DFT results

* In4AlP3As2 (Cm), neutral P vacancy (next to 4 In), 30-atom cell, from the pure elements: PBEsol defect formation energy 2.21 eV
* TaNbC2 (P-6m2, no. 187), neutral vacancy on the carbon sublattice (VC) (next to 2 Nb and 3 Ta), relative to the pure elements, supercell of 32 atoms: MACE-MPA-0 (machine-learned potential) defect formation energy 1.95 eV
* InGa6AlN8 (P-42m), neutral Ga vacancy (site 2 of 3), 32-atom cell, from the pure elements: PBE defect formation energy 6.91 eV
* marcasite FeTe2 (Pnnm), neutral O interstitial, 24-atom cell, Te-rich: PBEsol defect formation energy 0.19 eV
* CdZnO2 (P-4m2), neutral Zn-on-Cd antisite, 32-atom cell, from the pure elements: SevenNet-l3i5 (machine-learned potential) defect formation energy -0.77 eV
* CaGa2S4 (Cccm, no. 66), neutral interstitial fluorine (F_{i}), relative to the pure elements, supercell of 28 atoms: PBEsol defect formation energy -0.90 eV
* HfGeZr2S8 (P-42m, no. 111), neutral vacancy on the sulfur sublattice (VS) (4-fold site), relative to the pure elements, supercell of 24 atoms: PBE defect formation energy 0.96 eV
* Hf4CN2 (I-4m2, no. 119), neutral vacancy on the nitrogen sublattice (VN) (site 1 of 2), relative to the pure elements, supercell of 35 atoms: r2SCAN (remark: doubtful) defect formation energy 3.41 eV
* KCrP2S7 (C2, no. 5), neutral sulfur interstitial (S_{i}), relative to the pure elements, supercell of 33 atoms: SevenNet-l3i5 (machine-learned potential) defect formation energy 0.63 eV
* AgCuGa2Se4 (I-4, no. 82), neutral vacancy on the silver sublattice (VAg), relative to the pure elements, supercell of 32 atoms: PBEsol defect formation energy 0.48 eV
* Co2Al5 (P63/mmc, no. 194), neutral vacancy on the cobalt sublattice (VCo) (12-fold site), 28-atom simulation cell, Al-rich chemical potentials: PBEsol defect formation energy 0.73 eV
* Sn3GeSi2 (P3m1), neutral Ge vacancy, 24-atom cell, from the pure elements: SevenNet-0 (machine-learned potential) defect formation energy 0.87 eV
* zinc blende GaN, neutral vacancy on the nitrogen sublattice (VN), 32-atom simulation cell, Ga-rich chemical potentials: PBEsol (remark: doubtful) defect formation energy 2.73 eV
* NiSbSe4 (P2/m), neutral Sb interstitial, 24-atom cell, from the pure elements: PET-OMat-S (machine-learned potential) (remark: doubtful: it relaxed to a cell whose proportions differ from the given one's by over 8%) defect formation energy 0.50 eV
* La2Pd2Cd (P4/mbm, no. 127), neutral cadmium antisite on the palladium site (CdPd), relative to the pure elements, supercell of 30 atoms: revPBE (remark: doubtful: it includes the strain energy of another functional's geometry) defect formation energy 1.77 eV
* pyrochlore Cd2Ta2O7, neutral vacancy on the cadmium sublattice (VCd), relative to the pure elements, supercell of 44 atoms: PBE defect formation energy 4.96 eV